Computed values

Crystal, Space group, Case, Functional, Remark, Result
rutile TiO2 with 2 Al for Ti and 1 Mo for Ti in 16 formula units, -, "lowest arrangement found, stress-free, space group Fmm2, the ideal rutile cell's axes a ≤ b", LDA, not checked against measurements; functionals disagree on whether it's polar; undoped rutile TiO2 comes out much too soft; includes local shifts around the defects, average Ti polar off-centering along a 0.000 Å; average polar displacement of Ti along b 0.000 Å; site-averaged Ti polar displacement δc 0.015 Å; formal-charge ionic polarization 3.8 μC/cm²
bare amorphous InGaZnO4, -, "C atom (bonded to H, 2 C and Ru; one of 8 alike) of intact adsorbed Ru(EtCp)2, coverage 0.86 per nm²", HSE06 ΔSCF on r2SCAN+rVV10 geometries, "not checked against measurements; one small patch, and a learned potential made the glass; a bond of the surface opens", "core-level C 1s binding-energy shift (relative to C bonded to H, 2 C and Ru in gaseous Ru(EtCp)2, a mean over 8 such atoms) 1.41 eV"
Al(CH3)2Cl(ads) on RuAl(110) with Al/Ru termination, -, -, rev-vdW-DF2, "this method missed its lab check; some starts fell apart, so it may be short-lived", "E_ads (negative if bound) -1.94 eV; ΔE_form (ref. Al(s), CH4(g), HCl(g), H2(g)) -1.79 eV"
bare Ni(111) surface, -, "ordered monolayer of the amine C18H39N (R-NH2 → RNH2*, R = octadecyl)", rev-vdW-DF2, "not checked against measurements; a small difference, which magnifies errors", grafting energy per additional molecule between grafting densities of 3.85 and 4.81 nm⁻² (negative = favourable) -2.2 eV; grafting energy per additional molecule between grafting densities of 4.81 and 5.50 nm⁻² (negative = favourable) -1.8 eV
interstitial H near the interface of Al2O3 on In0.5Ga0.5As(110), -, "0.1 Å into the amorphous Al2O3 from interface 2, the lower (110) face of In0.5Ga0.5As against Al2O3, bonded to 1 As at charge +1, bonded to 1 As at charge -1, Fermi level at the VBM of In0.5Ga0.5As, against H2 molecules", r2SCAN, one site in one model; not checked against measurements, formation energy (q = +1) -0.20 eV; formation energy (q = 0) 0.87 eV
wurtzite GaN, P63mc, "Li on Ga's site next to interstitial F, net spin 0 μB at charge -1 and 1 μB at charge -2", HSE06, -, charge-state transition level (-/2-) referenced to the VBM 2.16 eV; charge-state transition level (-/2-) under the CBM 1.05 eV
monoclinic zirconium(IV) oxide, "P2_1/c, no. 14", "(Ca_Zr + V_O) complex, charge -1, spin 1/2, on the O site with 3 Zr at a mean 2.09 Å, about C1 symmetry, nucleus: Zr with 6 O at 2.05 to 2.27 Å, 3.48 Å from the atom with the most spin", PBEsol on HSE06 geometries, "hardly checked against measurements for such a metal; much of the isotropic part may be the PAW potential's error; the isotropic part is numerically unsure by about 3 MHz; the orbital term is left out, and may be large; the isotropic part lacks core polarization", ⁹¹Zr isotropic hyperfine coupling constant -50.4 MHz
adlayer of EtCp on Rh(100), -, lateral cell area: 1.16 nm², rev-vdW-DF2, not checked against measurements, mean energy of formation per adsorbate from CH4(g) and H2(g) at 0.9 per nm² 4.18 eV; mean energy of formation per adsorbate from CH4(g) and H2(g) at 1.7 per nm² 4.22 eV; mean energy of formation per adsorbate from CH4(g) and H2(g) at 2.6 per nm² 4.43 eV; mean energy of formation per adsorbate from CH4(g) and H2(g) at 3.4 per nm² 4.83 eV
Al1 Au1, "P2_1/m, no. 11", "(N_i + V_Al) complex, vacant Al 2e position, closest neighbor Au 2.61 Å away, monoclinic angle β = 92°", LAK + defect scattering theory, "not checked against measurements; a host atom left its site as it relaxed; may depend on the cell's size; only metastable, as the same atoms are lower as a pair", "Δρ0,avg/c in the dilute limit 34.2 μΩ cm per at.%"
hydroxylated α-Al2O3(0001) slab bearing 15.3 bridging OH per square nanometer of surface, -, "band of the bend of OH bonded to two Al (mixed with the Si-O stretch of O bonded to two Al and Si; the 2nd highest in wavenumber of 3 such; one mode per cell) at the reacting site before the step O-SiMe3* + Al2Me6 → O-Al2Me5* + SiMe4 (earlier: SiMe3(NMe2) binds at O-H and loses NMe2 as HNMe2), A_cell = 1.4 nm²", PBEsol, such values missed their lab check in r2SCAN+rVV10, harmonic vibrational wavenumber ν̃ 868 1/cm
the reaction AlClI2* → AlI2* + Cl* on Al/Cu-terminated θ-CuAl2(101), -, -, rev-vdW-DF2, this method missed its lab check, activation energy from the adsorbed reactant 0.17 eV; ETS − E(gas-phase reactant) -1.70 eV
gas-phase dissociative electron attachment e⁻ + Ru(NH2)(hfac)(CO)2 → Ru(NH2)(CO)2 + hfac⁻, -, hfac: hexafluoroacetylacetonato, r2SCAN-D4//ωB97X-D3(BJ), not checked against measurements, thermochemical reaction threshold ΔE(0 K) -0.32 eV
ZrB2 (zirconium boride), "P6/mmm, no. 191", "Ge diffusion via vacancies, substitutional on the Zr site, paired with V_Zr", optB86b-vdW on r2SCAN geometries, not checked against measurements; activation energies built on it missed their lab check, "in-plane migration barrier, (001) plane 4.41 eV; upper bound on the barrier to 3D long-range migration, Em 8.31 eV; E_saddle,max (solute hops) − E_min (solute–vacancy pair) 4.41 eV"
transition state of the gas-phase oxidative addition Ir(MeCp) + H2S → IrH(MeCp)(SH), -, reaction in the triplet state, ωB97X-D3(BJ), -, imag. freq. (abs. value) 728 1/cm; total Hirshfeld charge of the reactant 1 fragment -0.16 e; net spin population on the first reactant fragment 1.84
"AlN(10-10), with one NH2 on each top Al and one H on each top N", -, "band of the rock of NH2 bonded to Al and Mo (one mode per cell) at the reacting site after the step N-H* + MoO2Cl2 → N-MoO2Cl* + HCl, 0.9 nm² cell", PBEsol, "not checked against measurements; the product may have lower forms; less sure, as it couples to atoms that were held; rough, from few k-points", sum of the two in-plane components of the infrared intensity per cell 210 km/mol
Cu (copper), "Fm-3m, no. 225", "Sc diffusion via vacancies, substitutional on the Cu site, paired with V_Cu", RPBE on r2SCAN geometries, not checked against measurements, "Em (3D) 0.59 eV; E_saddle,max (solute hops) − E_min (solute–vacancy pair) 0.23 eV; impurity–vacancy binding energy (positive if attractive) 0.20 eV"
F⁻ attack on a SiH2(GeH3)-OH cluster representing SiGe with Si–O bond rupture in aqueous medium, -, "microsolvated by 3 extra waters, 1 mol/L etchant, associative route", r2SCAN-D4/SMD//B3LYP-D4, "this method missed its lab check; no saddle was found, so a constrained structure stands in for it", "G_rel of the 1st TS (forming Si–F bond, 25 °C, zero at separated reactants) 45.5 kJ/mol; ΔG(separated reactants → TS2) for Si–O bond cleavage with transfer of hydrogen at 25 °C 78.5 kJ/mol"
T-phase (P4mm) PbZr0.5Ti0.5O3 (001) layer between two grounded Pt (001) contacts, -, "16 cation planes thick, ending in (Zr,Ti)O2 below and PbO above, ordered alloy, fcc Pt strained to fit the film, abrupt single-domain model, polarized toward the top interface, at the interface that the polarization points away from", r2SCAN+rVV10, not checked against measurements, number of contacts per unit area between film Ti and electrode Pt atoms 12.6 per nm²; shortest Ti(film)–Pt(electrode) distance 3.14 Å; average Ti(film)–Pt(electrode) contact distance 3.15 Å
Ta2N (tantalum heminitride), "P-31m, no. 162", "bound C–vacancy pair, with the vacancy on the N site,, ground-state N site, CN of C = 6 Ta, including the cost of creating the vacancy, C delivered from CH4 with H2 evolved, N to its elemental state", r2SCAN+rVV10 on rescaled r2SCAN geometries, not checked against measurements, energy of solution ΔE_sol (ZPE not included) 2.12 eV; ZPE-corrected solution energy (ZPE from r2SCAN) 1.58 eV
fluorinated rutile GeO2(110) surface (5.6 terminal and 5.6 bridging F per nm²) after adsorption of 0.9 HF per nm², -, "reaction HF(g) → HF(surface, split or whole), A = 1.07 nm² per surface cell", HSE06//r2SCAN+rVV10, not checked against measurements; sensitive to the slab's thickness, mean differential reaction energy over the range from zero to this coverage -0.18 eV
surface step Ru(dmbd)(CO)2* → Ru(CO)2* + dmbd* on Ru(0001), -, "dmbd: 2,3-dimethylbutadiene", harmonic transition-state theory on r2SCAN+rVV10//rev-vdW-DF2, "the same calculation in rev-vdW-DF2 missed its lab check on barriers; a ligand is bound by another atom than usual; an earlier saddle may be higher; only an estimate, as no saddle converged", "300 °C reverse rate constant per site at unit coverages, log10(k/s⁻¹) -0.7"
a-GaZnO (Ga:Zn = 5:1), -, "O atom (of a hydroxyl; neighbours Ga at 1.83 Å (which has 4 O), Ga at 2.06 Å (5 O); H at 0.973 Å; 0.97 Å from the defect) at interstitial H (charge +1; as a hydroxyl; nearest metals Ga at 2.4 Å, Zn at 2.6 Å, Ga at 2.6 Å, Zn at 3.1 Å and Ga at 3.1 Å)", r2SCAN, "not checked against measurements; a learned potential made the glass; includes a lasting rearrangement of the glass; without the cell's charged background, about 0.2 eV higher per unit of positive charge; with the core hole its sign may differ", initial-state O 1s binding energy relative to the average for oxygen in the defect-free film 0.70 eV; initial-state chemical shift of the O 1s XPS binding energy from the same atom's defect-free value 0.66 eV
"Ge–Si bond-breaking reaction in the etching of SiGe by aqueous HF2⁻ with NH4⁺, modeled by the GeH2(OH)-SiH3 cluster", -, "extra explicit H2O: 3, etchant: 1 mol/L, preassociated, pathway: direct, no adduct", B3LYP-D4/C-PCM, this method missed its lab check; ωB97M-V's barriers for Ge and SiGe are far above those from measured etch rates, rise in G at 25 °C evaluated between the same two points as the ωB97M-V barrier 164.8 kJ/mol
single-layer MoS2 loaded with 5.7 nm⁻² of added O, -, "recoil ejection of S from the surface, kick along the outward normal to the S atom, which has 2 S-Mo and 1 S-S bonds to the surface and lies 4.55 Å below the highest atom, 1.40 nm² cell at 0 K, one trajectory after a recoil of 6.802 eV", r2SCAN molecular dynamics, -, sulfur height increase Δh at 96.85 fs 3.54 Å; sulfur height increase Δh at 117.7 fs 4.05 Å; sulfur height increase Δh at 138.7 fs 4.55 Å